First-principles data

Task: estimate the DFT (PBE) result for MnSe (manganese selenide) (No. 166).
Answer: calculated largest spacing between adjacent energy levels near the Fermi level 0.597 eV and calculated electronic gap between occupied and empty levels 0.597 eV
In experiments on MnSe (NaCl type, Fm-3m), the band gap is 2.5 eV.

Task: estimate the PW91 result for $\mathrm{O_{F}}$ (1-fold site) in a sheet of VF$_{4}$ (vanadium tetrafluoride) (6.25% O).
Answer: calculated largest spacing between adjacent energy levels near the Fermi level 1.301 eV and calculated electronic gap between occupied and empty levels 0.327 eV